(111)-oriented bixbyite In2O3 with a bare surface, C atom (bonded to 2 H, C and S) of intact adsorbed EtSH, coverage 0.56 per nm² by HSE06 ΔSCF on r2SCAN+rVV10 geometries (remark: not checked against measurements; at best metastable, as a reacted form is lower) -> C 1s binding energy shift referenced to C bonded to 2 H, C and S in gaseous ethanethiol -0.22 eV